ScAu2In2 [Pmmn] was studied in r²SCAN, where its enthalpy of formation equals -0.57 eV per atom.
Within r²SCAN+rVV10, La3AgGeTe7 [P63] is found to have an enthalpy of formation of -1.24 eV per atom.
Nd₅Co₂₁B₄ [P6/mmm] was studied in r²SCAN, where its enthalpy of formation equals -0.10 eV per atom.
Within r²SCAN+rVV10, Cs₆CrAs₄ [P6₃mc] is found to have an enthalpy of formation of -0.50 eV per atom.
Cs₂KSb₂Cl₉ [P-3m1] was studied in r²SCAN+rVV10, where its enthalpy of formation equals -1.67 eV per atom.
Within r²SCAN, V₂Co₂Pd [P4/mbm] is found to have an enthalpy of formation of -0.10 eV per atom.
Within r²SCAN+rVV10, Rb₃Sc₃UTe₈ [R-3m] is found to have an enthalpy of formation of -1.37 eV per atom.
Within r²SCAN, Ag₆PdF₈ [P-31m] is found to have an enthalpy of formation of -1.17 eV per atom.
Within r²SCAN, Ba₈Ag₂AuN [P2/m] is found to have an enthalpy of formation of -0.32 eV per atom.
Within r²SCAN+U, AcNiTcO₆ [P312] is found to have an enthalpy of formation of -2.11 eV per atom.
Within r²SCAN+rVV10, BaSrPtSi [R3m] is found to have an enthalpy of formation of -0.74 eV per atom.
Pb₄Po₃I₂ [C2/m] was studied in r²SCAN+rVV10, where its enthalpy of formation equals -0.45 eV per atom.
ternary skutterudite Rh₂Ge₃S₃ [R-3] was studied in r²SCAN, where its enthalpy of formation equals -0.61 eV per atom.
Within r²SCAN, LaY₂S₃ [P-3m1] is found to have an enthalpy of formation of -2.33 eV per atom.
Cs2Sc2TiSe6 [C2/m] was studied in r²SCAN+rVV10, where its enthalpy of formation equals -1.72 eV per atom.
Within r²SCAN+rVV10, La₃Si₃Cl₂ [C2/m] is found to have an enthalpy of formation of -1.54 eV per atom.
Within r²SCAN, Li₃Cu₃Ta₂S₈ [I222] is found to have an enthalpy of formation of -1.02 eV per atom.
Hf2AuAl3 [Fmmm] was studied in r²SCAN, where its enthalpy of formation equals -0.52 eV per atom.
Fe₂PdCl₆ [C2/c] was studied in r²SCAN+U+rVV10, where its enthalpy of formation equals -0.92 eV per atom.
CsRbPdI4 [Pmmm] was studied in r²SCAN+rVV10, where its enthalpy of formation equals -1.09 eV per atom.
KVHSe₂O₇ [P2₁/m] was studied in r²SCAN+U, where its enthalpy of formation equals -1.55 eV per atom.
LiNpF₅ [C2/c] was studied in r²SCAN, where its enthalpy of formation equals -3.70 eV per atom.
Within r²SCAN, Lu₆NpO₁₂ [R-3] is found to have an enthalpy of formation of -3.75 eV per atom.
Within r²SCAN+rVV10, glycine silver nitrate [P2₁/c] is found to have an enthalpy of formation of -0.55 eV per atom.
Within r²SCAN, Heusler Rh₂HfAl is found to have an enthalpy of formation of -1.07 eV per atom.
Within r²SCAN, BaMg₉In₃ [C2/m] is found to have an enthalpy of formation of -0.17 eV per atom.
V₂Ir₉Zn [P4/mmm] was studied in r²SCAN, where its enthalpy of formation equals -0.38 eV per atom.
Within r²SCAN, Ca₅Rh₂ [C2/c] is found to have an enthalpy of formation of -0.33 eV per atom.
ZnGaAl [C2/m] was studied in r²SCAN, where its enthalpy of formation equals 0.06 eV per atom.
Within r²SCAN, Sc₃CBr₃ [P2₁/m] is found to have an enthalpy of formation of -1.50 eV per atom.
Within r²SCAN, V₂W₃Mo₄ [P-3m1] is found to have an enthalpy of formation of -0.10 eV per atom.
Within r²SCAN+rVV10, C₈H₂₄Cl₂N₄ [P2₁/c] is found to have an enthalpy of formation of -0.30 eV per atom.